[SevenNet-0 (machine-learned potential)] trigonal Zn4Hg3CdSe8 (P3m1): shear modulus (Hill average) = 14.15 GPa, Young's modulus (Hill average) = 38.65 GPa, elastic constant C11 = 66.23 GPa, elastic constant C12 = 39.69 GPa, elastic constant C13 = 33.93 GPa, elastic constant C33 = 83.09 GPa
[rVV10] hexagonal InTe2 (P6_3/mmc): energy of formation = -0.05 eV per atom
[EAM (force field)] tetragonal AlMo2Ti3 (P4/mmm) (remark: doubtful: it relaxed to a cell whose proportions differ from the given one's by over 8%): elastic constant C44 = 77.46 GPa, Poisson's ratio (Hill average) = 0.318, longitudinal speed of sound in a polycrystal = 5.811 km/s, transverse speed of sound in a polycrystal = 3.001 km/s, elastic Debye temperature = 390.0 K
[PET-OMat-S (machine-learned potential)] hexagonal Ni3W (P6_3/mmc), (11-20) plane strained biaxially by +2.4%: energy relative to the unstrained cell = 15.98 meV/atom, mean in-plane stress, positive in tension = 8.879 GPa
[r²SCAN+D3(BJ)] triclinic NbI5 (P-1), external pressure of 6 GPa (remark: doubtful): mean electron mass = 1.39 electron masses
[PBEsol] orthorhombic In2Co (Fddd): density of states within about 0.4 eV of the Fermi level = 0.945 states/eV per atom
[r2SCAN] trigonal Mg2SrTe3 (P-3m1): volume = 29.8 Å³ per atom
[PBEsol] orthorhombic AlInPAs (Pmm2), external pressure of 1.5 GPa: hole mass (harmonic mean over directions) = 0.192 m_e
[TM] triclinic AlKSeS (P-1), ordered P-1 structure with 43% unlike-atom pairs (remark: doubtful: it includes the strain energy of another functional's geometry): energy of formation = -1.23 eV per atom
[MACE-MPA-0 (machine-learned potential)] hexagonal AlGaRh2Hf2 (P-6m2): lowest optical phonon at the zone centre (negative if imaginary) = 52.63 cm⁻¹
[PBEsol] BaCuSF (P4/nmm): lowest optical phonon at the zone centre (negative if imaginary) = 54.44 cm⁻¹, mean electronic relative permittivity = 5.791, long-wavelength refractive index (mean over directions) = 2.406
[LDA] monoclinic C5H5ClIN (P2_1/m) (remark: doubtful: it includes the strain energy of another functional's geometry): energy of formation = -0.18 eV per atom
[N12] MnTiVTe4 (Cm) (remark: not the ground state): net moment = 0.58 μB per atom
[PBEsol] trigonal CdPb5Se3Te3 (P3m1): energy of formation = -0.42 eV per atom
[PET-MAD-S 1.6 (machine-learned potential)] tetragonal Ca2OPo (P4/nmm): volume = 23.7 Å³ per atom
[r²SCAN+rVV10] Cu2MoSe4 (C2): volume = 22.8 Å³ per atom
[LAK] monoclinic B3AlN2As2 (Pm): mean electron mass = 0.27 electron masses
[PBEsol] HfTiGe (P4/nmm): energy of formation = -0.74 eV per atom
[r2SCAN] Cs2NbBr6 (C2/m): calculated band gap = 0.00 eV
[r2SCAN] InSbSe2 (C2/m): energy of formation = -0.44 eV per atom
[HSE12] tetragonal Ru4YSi6 (I-42m), under uniaxial strain of -4.5% in the [110] direction: density of states within about 0.4 eV of the Fermi level = 0.262 states/eV per atom
[r2SCAN] rhombohedral GaCo3Hf2 (R-3m): density of states within about 0.2 eV of the Fermi level = 0.771 states/eV per atom
[MS-B86bl] Cr2PdS6 (P-31m), at 2 GPa: density of states within about 0.2 eV of the Fermi level = 0.479 states/eV per atom, spin polarisation near the Fermi level = 57.81 %, largest spin moment on one atom = 2.643 μB
[MS-B86bl] tetragonal Rh8Fe2ZrHfMg4 (I4/mmm): largest spin moment on one atom = 3.356 μB